[ωB97X-D3(BJ)] gaseous Ir(OMe)2⁻, triplet, anion of: dimethoxoiridium: Ir-O distance (center to ligand) = 1.931 Å, O-Ir-O angle = 180 degrees
[ωB97X-D3(BJ)] the transition state of the gas-phase ligand exchange Ir(acac)(CO)2 + SiCl4 → IrCl(CO)2 + SiCl3OC(CH3)(CHC(CH3)(O)), singlet path, step 1 of 2; acac: acetylacetonate: Ir-O distance (bond that the reaction breaks) = 2.09 Å, Ir-O Mayer bond order (bond that the reaction breaks) = 0.45, Si-Cl distance (bond that the reaction breaks) = 2.15 Å, Si-Cl Mayer bond order (bond that the reaction breaks) = 0.91, Ir-Cl distance (bond that the reaction forms) = 2.56 Å, Ir-Cl Mayer bond order (bond that the reaction forms) = 0.33
[ωB97X-D3(BJ)] the transition state of the gas-phase ligand exchange Ir(acac)(cod) + Si2H6 → IrH(cod) + CH3C(O)CHC(CH3)OSiH2SiH3, singlet path, step 1 of 2; acac: acetylacetonate, cod: 1,5-cyclooctadiene: Ir-O distance (bond that the reaction breaks) = 2.07 Å, Ir-O Mayer bond order (bond that the reaction breaks) = 0.73, Si-H distance (bond that the reaction breaks) = 1.52 Å, Si-H Mayer bond order (bond that the reaction breaks) = 0.78, Ir-H distance (bond that the reaction forms) = 1.97 Å, Ir-H Mayer bond order (bond that the reaction forms) = 0.17
[ωB97X-D3(BJ)] intermediate of the gas-phase silylation Ir(acac)(cod) + Si2H6 → Ir(SiH3)(cod) + SiH3OC(CH3)(CHC(CH3)(O)), singlet, whose only reacting bonds are the old Ir-O and the new Ir-Si; acac: acetylacetonate, cod: 1,5-cyclooctadiene: Ir-O distance (bond that the reaction breaks) = 2.07 Å, Ir-O Mayer bond order (bond that the reaction breaks) = 0.82, Si-Si distance (bond that the reaction breaks) = 3.00 Å, Si-Si Mayer bond order (bond that the reaction breaks) = 0.15, Ir-Si distance (bond that the reaction forms) = 2.36 Å, Ir-Si Mayer bond order (bond that the reaction forms) = 0.92
[ωB97X-D3(BJ)] gaseous IrOBr3, name: tribromooxoiridium: Ir-O distance = 1.661 Å, Ir-Br distance (center to ligand) = 2.351 Å, Br-Ir-Br angle = 98 degrees, Br-Ir-O angle = 119 degrees
[ωB97X-D3(BJ)] gaseous Ir(O)H⁺, quartet, cation of: hydridooxoiridium: Ir-O distance = 1.699 Å, Ir-H distance = 1.550 Å, H-Ir-O angle = 94 degrees
[ωB97X-D3(BJ)] transition state of the gas-phase protolysis Ir(acac)3 + HCl → Ir(acac)2Cl + Hacac, singlet path; Hacac: acetylacetone (enol), acac: acetylacetonate: Ir-O distance (breaking bond) = 2.08 Å, Ir-O Mayer bond order (breaking bond) = 0.57, H-Cl distance (breaking bond) = 1.74 Å, H-Cl Mayer bond order (breaking bond) = 0.33, Ir-Cl distance (forming bond) = 3.09 Å, Ir-Cl Mayer bond order (forming bond) = 0.31
[ωB97X-D3(BJ)] the gas-phase ligand exchange Ir(acac)(cod) + AlH3 → IrH(cod) + AlH2(acac), acac: acetylacetonate, cod: 1,5-cyclooctadiene: Ir-O distance (reacting bond in the first reactant) = 2.06 Å, Ir-O Mayer bond order (reacting bond in the first reactant) = 0.87, Hirshfeld charge on the Ir in the first reactant = 0.20 e, Al-H distance (reacting bond in the second reactant) = 1.59 Å, Al-H Mayer bond order (reacting bond in the second reactant) = 0.95, Hirshfeld charge on the Al in the second reactant = 0.49 e